Computed values

potassium hexafluoroarsenate(V) (R-3m) by r²SCAN shifted to the HSE06 gap => onset of direct absorption at 1 per μm 8.69 eV, calculated onset above band gap 0.73 eV, onset of direct absorption at 10 per μm 9.06 eV, direct absorption at 589 nm 0.00 per μm, efficiency of an ideal solar cell 0.5 μm thick by direct absorption 0.0 %
NaLuSiO4 (Pnma) by r²SCAN shifted to the HSE06 gap => onset of direct absorption at 1 per μm 6.62 eV, calculated onset above band gap 0.48 eV, onset of direct absorption at 10 per μm 7.94 eV, direct absorption at 589 nm 0.00 per μm, efficiency of an ideal solar cell 0.5 μm thick by direct absorption 0.0 %
Li2Sr2Al(PO4)3 (P21/c) by r²SCAN shifted to the HSE06 gap => onset of direct absorption at 1 per μm 8.19 eV, calculated onset above band gap 0.77 eV, onset of direct absorption at 10 per μm 8.77 eV, direct absorption at 589 nm 0.00 per μm, efficiency of an ideal solar cell 0.5 μm thick by direct absorption 0.0 %
Li2BaV2O7 (R32) by r²SCAN shifted to the HSE06 gap => onset of direct absorption at 1 per μm 5.13 eV, calculated onset above band gap 0.02 eV, onset of direct absorption at 10 per μm 5.20 eV, direct absorption at 589 nm 0.00 per μm, efficiency of an ideal solar cell 0.5 μm thick by direct absorption 0.0 %
TlTaOCl4 (C2) by r²SCAN+rVV10 shifted to the HSE06 gap => onset of direct absorption at 1 per μm 3.54 eV, calculated onset above band gap 0.50 eV, onset of direct absorption at 10 per μm 3.74 eV, direct absorption at 589 nm 0.00 per μm, efficiency of an ideal solar cell 0.5 μm thick by direct absorption 0.9 %
K2TaNbO6 (P4mm) by r²SCAN shifted to the HSE06 gap => onset of direct absorption at 1 per μm 4.01 eV, calculated onset above band gap 0.81 eV, onset of direct absorption at 10 per μm 4.18 eV, direct absorption at 589 nm 0.00 per μm, efficiency of an ideal solar cell 0.5 μm thick by direct absorption 0.0 %
C10H16Br4Se (C2/c) by r²SCAN+rVV10 shifted to the HSE06 gap => onset of direct absorption at 1 per μm 3.86 eV, calculated onset above band gap 0.03 eV, onset of direct absorption at 10 per μm 3.90 eV, direct absorption at 589 nm 0.00 per μm, efficiency of an ideal solar cell 0.5 μm thick by direct absorption 0.2 %
Rb5TlCl6 (C2/m) by r²SCAN shifted to the HSE06 gap+SOC => onset of direct absorption at 1 per μm 5.14 eV, calculated onset above band gap 0.00 eV, onset of direct absorption at 10 per μm 5.14 eV, direct absorption at 589 nm 0.00 per μm, efficiency of an ideal solar cell 0.5 μm thick by direct absorption 0.0 %
LiSnBr3 (Cmc21) by r²SCAN+rVV10 shifted to the HSE06 gap => onset of direct absorption at 1 per μm 3.65 eV, calculated onset above band gap 0.10 eV, onset of direct absorption at 10 per μm 3.94 eV, direct absorption at 589 nm 0.00 per μm, efficiency of an ideal solar cell 0.5 μm thick by direct absorption 0.7 %
KNaFeSi4O10 (P-1) by r²SCAN+U shifted to the HSE06 gap => onset of direct absorption at 1 per μm 5.62 eV, calculated onset above band gap 2.43 eV, onset of direct absorption at 10 per μm 6.94 eV, direct absorption at 589 nm 0.00 per μm, efficiency of an ideal solar cell 0.5 μm thick by direct absorption 0.2 %
Pu2H2Br3Cl (P3m1) by r²SCAN+rVV10 shifted to the HSE06 gap => onset of direct absorption at 1 per μm 3.16 eV, calculated onset above band gap 0.16 eV, onset of direct absorption at 10 per μm 3.22 eV, direct absorption at 589 nm 0.00 per μm, efficiency of an ideal solar cell 0.5 μm thick by direct absorption 2.7 %
TlY(AsO4)2 (I-4m2) by r²SCAN shifted to the HSE06 gap => onset of direct absorption at 1 per μm 3.86 eV, calculated onset above band gap 0.55 eV, onset of direct absorption at 10 per μm 4.30 eV, direct absorption at 589 nm 0.00 per μm, efficiency of an ideal solar cell 0.5 μm thick by direct absorption 0.2 %